DFT results

We ran optB88-vdW on polar orthorhombic hafnium dioxide (space group Pca2₁, orthorhombic) and found that its theoretical bandgap energy is 4.49 eV. Experimentally, HfO2 (monoclinic, P21/c) has a band gap of 5.8 eV. We ran MS2 on infinite-layer CaCuO₂ and found that its electronic DOS in a window of about ±0.2 eV centered on the Fermi energy is 0.172 states/eV per atom and its Fermi-surface average of vF is 6.906 10⁵ m/s. We ran DFT-PBE on HfSi₂O₆ (space group C222, orthorhombic) ([001], [100] shear strain component = +3%) and found that its energy relative to the unstrained structure is 0.947 meV per atom and its τ_shear is 0.629 GPa. We ran r²SCAN0 on ordered ZnS₀.₆Se₀.₂Te₀.₂ (space group R3m, rhombohedral) and found that its theoretical direct band gap is 2.109 eV.